First-principles data

r²SCAN gives NbThLa5O12 (P1, no. 1) a volumetric mass density of 6.64 g/cc and a cohesive energy of the solid of 7.17 eV/atom.